First-principles data

With r2SCAN, we obtain for Si27PC4 (P1) (middle pair) a shortest distance between the two P atoms of 3.445 Å.